Simulation summary

## Ge₆SSe₂Te₃ in C2/m
HSE06@PBE results
remark: doubtful: the step to a band edge, which was taken from another method's bands, may not hold here
computed band gap: 0.6 eV